1. orthorhombic Na3Ca2NbO6 [Fddd, no. 70]: r2SCAN volumetric mass density 3.70 g cm⁻³, energy above the convex hull of competing phases -9 meV/atom, E_coh 5.28 eV per atom